DFT results

- Cu5O2(AsO4)2 [P-1]: r2SCAN meta-GGA rigidity modulus 43 GPa, elastic modulus (E) 113 GPa
- intermetallic Fe5Ir [Cmmm]: r2SCAN meta-GGA formation energy -0.12 eV atom⁻¹
- Ag2CdSiTeS3 [Cm]: AMSET (on r²SCAN's bands) electron mobility μn in the solar cell 197.8 cm²/Vs, μh in the photovoltaic cell 15.8 cm²/Vs
- SmBiS3 (samarium bismuth sulfide) [Pnma]: r2SCAN meta-GGA formation energy -1.41 eV atom⁻¹
- YFeSi3 (yttrium iron silicide) [I4mm]: r2SCAN meta-GGA D_calc 4.86 g/cm³, E_compound − E_competing phases 51 meV/atom, E_coh 5.04 eV atom⁻¹, DOS at the Fermi level 0.38 per eV per atom
- Sr16Fe16O47 [I4/mmm]: r²SCAN+U formation energy -2.25 eV atom⁻¹
- CaZn2N2 [P-3m1]: r²SCAN, from the elastic constants polycrystalline longitudinal sound velocity 6.88 km s⁻¹, polycrystalline transverse sound velocity 4.09 km s⁻¹, Debye temperature (TD) derived from the elastic tensor 583 K
- Bi2NiO6 (bismuth nickel oxide) [P42/mnm]: r²SCAN+U cell volume per atom 12.6 Å3/atom
- Ti5Sb (titanium antimonide) [C2/m], (1 0 0) face: r2SCAN meta-GGA E_surf 1.77 J/m2
- (3 1 1)-oriented C15 HfW2 surface: r2SCAN meta-GGA E_surf 3.23 J/m2
- SrLaZnRuO6 [Pc]: r2SCAN meta-GGA (remark: not an altermagnet) current spin polarization along the optimal direction 0.00 %, maximum altermagnetic spin splitting 0.00 eV, average altermagnetic spin splitting 0.000 eV
- (1 1 8)-oriented intermetallic Ta3Pd7Au2 surface [I4/mmm]: r2SCAN meta-GGA vacuum work function 4.69 eV
- Sr2OsH6 (strontium osmium hydride) [Fm-3m]: r2SCAN meta-GGA total magnetic moment per atom 0.00 μ_B/atom
- KReO4 (potassium rhenium oxide) [I41/a]: r2SCAN meta-GGA total magnetic moment per atom 0.00 μ_B/atom
- Ni(NH3)2C2O4 [C2/c]: the RPA on the spins' coupling (on r²SCAN+U's orbitals) RPA ferromagnetic stabilization energy -7 meV per magnetic atom
- LaNiAs2 (lanthanum nickel arsenide) [P4/nmm], (1 0 0) face, spin-paired calculation: r²SCAN+rVV10 E_surf 1.17 J/m2